{"compound": "LaPtSb", "space_group": "P-6m2", "method": "DFT-PBE", "N(E) within ~0.2 eV of EF [states/eV per atom]": 0.437, "average Fermi velocity [10⁵ m/s]": 3.628, "modulus of rigidity (Hill average) [GPa]": 26.47, "VRH-averaged elastic modulus E [GPa]": 72.03, "single-crystal elastic constant C11 [GPa]": 157.2, "single-crystal elastic constant C12 [GPa]": 125.0}
{"compound": "half-Heusler NiTiSb", "method": "DFT-PBEsol", "N(E) within ~0.2 eV of EF [states/eV per atom]": 1.204, "average Fermi velocity [10⁵ m/s]": 2.330}
{"compound": "TiW", "space_group": "Cmmm", "system": "+2% biaxial strain in the (001) plane", "method": "DFT-r2SCAN", "N(E) within ~0.2 eV of EF [states/eV per atom]": 1.268, "average Fermi velocity [10⁵ m/s]": 4.175, "strain energy [meV per atom]": 10.21, "direction-averaged in-plane stress σip (positive for tension) [GPa]": 4.957}
{"compound": "MoReSe4", "space_group": "P-6m2", "system": "at 3 GPa", "method": "PBE+D3(BJ)", "N(E) within ~0.2 eV of EF [states/eV per atom]": 0.496}
{"compound": "Sc2InB2N5", "space_group": "Immm", "method": "r2SCAN+rVV10", "N(E) within ~0.2 eV of EF [states/eV per atom]": 0.087}
{"compound": "perovskite-type GdRh3B", "system": "-3.6% uniaxial strain along [001]", "method": "DFT-r2SCAN", "N(E) within ~0.2 eV of EF [states/eV per atom]": 0.488, "spin polarization near the Fermi level [%]": 14.11, "highest spin magnetic moment among all atomic sites [μ_B]": 6.830}
{"compound": "HfVNb2Si4", "space_group": "Pmmm", "system": "at 20 GPa", "method": "DFT-PBE", "N(E) within ~0.2 eV of EF [states/eV per atom]": 0.514}
{"compound": "B32 LiIn", "method": "DFT-PBEsol", "N(E) within ~0.2 eV of EF [states/eV per atom]": 0.189, "average Fermi velocity [10⁵ m/s]": 6.140}
{"compound": "fcc zirconium", "method": "SCAN", "N(E) within ~0.2 eV of EF [states/eV per atom]": 1.438, "average Fermi velocity [10⁵ m/s]": 4.947}
{"compound": "AlBNP", "space_group": "P3m1", "method": "DFT (LDA)", "N(E) within ~0.2 eV of EF [states/eV per atom]": 0.131}
{"compound": "TiMo", "space_group": "Pmm2", "method": "DFT (LDA)", "N(E) within ~0.2 eV of EF [states/eV per atom]": 1.112}
{"compound": "Fe2Ni", "space_group": "C2/m", "system": "+1% biaxial strain in the (001) plane, other dimensions held", "method": "DFT-PBEsol", "N(E) within ~0.2 eV of EF [states/eV per atom]": 0.924, "spin polarization near the Fermi level [%]": -20.40, "highest spin magnetic moment among all atomic sites [μ_B]": 2.515, "strain energy [meV per atom]": 2.581, "direction-averaged in-plane stress σip (positive for tension) [GPa]": 3.663}
{"compound": "ordered Pt3Sn0.5Si0.5", "space_group": "P4/mmm", "system": "at 1.5 GPa", "method": "vdW-DF-cx", "N(E) within ~0.2 eV of EF [states/eV per atom]": 0.327}
{"compound": "W4MoN5", "space_group": "P-6m2", "system": "-1% uniaxial strain along [0001]", "method": "DFT-r2SCAN", "N(E) within ~0.2 eV of EF [states/eV per atom]": 0.527, "strain energy [meV per atom]": 1.916, "applied uniaxial stress (σ > 0 for tension) [GPa]": -5.585}
{"compound": "FeNi2Ge", "space_group": "P4/mmm", "method": "DFT-PBE", "remark": "not the ground state", "N(E) within ~0.2 eV of EF [states/eV per atom]": 0.755, "average Fermi velocity [10⁵ m/s]": 2.207, "spin polarization near the Fermi level [%]": -51.34, "highest spin magnetic moment among all atomic sites [μ_B]": 2.196}
{"compound": "AlCu", "space_group": "R-3m", "system": "-1.2% uniaxial strain along [0001]", "method": "DFT-PBE", "N(E) within ~0.2 eV of EF [states/eV per atom]": 0.314, "average Fermi velocity [10⁵ m/s]": 9.585}
{"compound": "CdPbSe2", "space_group": "P4mm", "method": "DFT-PBEsol", "N(E) within ~0.2 eV of EF [states/eV per atom]": 0.162, "average Fermi velocity [10⁵ m/s]": 5.891}
{"compound": "FeNiB", "space_group": "Ima2", "system": "at 8 GPa", "method": "DFT (LDA)", "N(E) within ~0.2 eV of EF [states/eV per atom]": 0.834, "spin polarization near the Fermi level [%]": -33.29, "highest spin magnetic moment among all atomic sites [μ_B]": 1.474}
{"compound": "CuZnO2", "space_group": "P3m1", "method": "DFT-PBEsol", "N(E) within ~0.2 eV of EF [states/eV per atom]": 0.659, "average Fermi velocity [10⁵ m/s]": 2.168}
{"compound": "MnRuCo2Pb2", "space_group": "P-3m1", "system": "+0.75% uniaxial strain along [1-100]", "method": "revPBE", "N(E) within ~0.2 eV of EF [states/eV per atom]": 0.557, "spin polarization near the Fermi level [%]": 16.76, "highest spin magnetic moment among all atomic sites [μ_B]": 3.391}
{"compound": "LiPt4Au2Cd", "space_group": "Pmmm", "system": "-1.2% biaxial strain in the (001) plane", "method": "DFT-PBE", "N(E) within ~0.2 eV of EF [states/eV per atom]": 0.486, "strain energy [meV per atom]": 3.060, "direction-averaged in-plane stress σip (positive for tension) [GPa]": -2.364}
{"compound": "PtGeSb2Te5", "space_group": "P3m1", "system": "+1.5% biaxial strain in the (0001) plane", "method": "rev-vdW-DF2", "N(E) within ~0.2 eV of EF [states/eV per atom]": 0.736, "strain energy [meV per atom]": 2.735, "direction-averaged in-plane stress σip (positive for tension) [GPa]": 0.758}
{"compound": "TaNbCo3Cu3", "space_group": "P-6m2", "method": "DFT-PBEsol", "N(E) within ~0.2 eV of EF [states/eV per atom]": 0.823}
{"compound": "Ag (metallic silver)", "space_group": "I4/mmm", "method": "DFT-r2SCAN", "N(E) within ~0.2 eV of EF [states/eV per atom]": 0.263, "average Fermi velocity [10⁵ m/s]": 14.71}